Computed values

When As1 Mg1 Ni1 (R-3m) is calculated with DFT (r2SCAN), the wavelength (dip in reflectance) is 520 nm and the reflectance (dip in reflectance) is 31 %.
When Ca1 Ge2 Mg1 Pd2 (P-3m1) is calculated with DFT (r2SCAN), the wavelength (dip in reflectance) is 390 nm and the reflectance (dip in reflectance) is 28 %.
We ran DFT (r2SCAN) on Sb1 Si1 Zr1 (P4/nmm) and found that its wavelength (dip in reflectance) is 670 nm and its reflectance (dip in reflectance) is 44 %.
When CaMgAu2 (R-3m) is calculated with DFT (r2SCAN), the wavelength (dip in reflectance) is 620 nm and the reflectance (dip in reflectance) is 65 %.
We ran DFT (r2SCAN) on As1 La1 S1 (I4/mmm) and found that its wavelength (dip in reflectance) is 400 nm and its reflectance (dip in reflectance) is 20 %.
When Mg3 Pd1 (Cmcm) is calculated with DFT (r2SCAN), the wavelength (dip in reflectance) is 740 nm and the reflectance (dip in reflectance) is 78 %.
When La3 O4 Te1 (P4/mmm) is calculated with DFT (r2SCAN), the wavelength (dip in reflectance) is 570 nm and the reflectance (dip in reflectance) is 5 %.
When Ca1 P1 Rh1 Sr1 (Amm2) is calculated with DFT (r2SCAN), the wavelength (dip in reflectance) is 540 nm and the reflectance (dip in reflectance) is 42 %.
When tantalum (Ta) (Im-3m) is calculated with DFT (r2SCAN), the wavelength (dip in reflectance) is 550 nm and the reflectance (dip in reflectance) is 33 %.
We ran DFT (r2SCAN) on Rh3 Y2 Zn1 (R-3m) and found that its wavelength (dip in reflectance) is 650 nm and its reflectance (dip in reflectance) is 55 %.
When Ag1 In1 Sr3 (Cmcm) is calculated with DFT (r2SCAN), the wavelength (dip in reflectance) is 520 nm and the reflectance (dip in reflectance) is 41 %.
When Au3 Ba2 In1 Zn4 (P-4m2) is calculated with DFT (r2SCAN), the wavelength (dip in reflectance) is 460 nm and the reflectance (dip in reflectance) is 57 %.